Q: What does transition-state theory on r2SCAN+rVV10 (no better than guessing on published processes) give for the initial uptake of Mo(CO)6 after the inhibitor hexafluoroacetylacetone (enol) (100 Pa; a full layer wherever it stays) on clean Mo(110) vs. amorphous SiO₂ with 4.1 OH/nm² (precursor pressure of 10 Pa) (remark: this method missed its lab check on sticking probabilities; first steps on ideal surfaces, not a film's selectivity; one patch of a glass that a learned potential made; the slab has a lower form; this approach missed its lab check on selectivity; uptake on Mo(110) is rough)?
A: The log10 of the uptake rate ratio of Mo(110) to SiO₂ at 150 °C is -30.6, the log10 of the uptake rate ratio of Mo(110) to SiO₂ at 250 °C is -25.0 and the log10 of the uptake rate ratio of Mo(110) to SiO₂ at 350 °C is -21.2.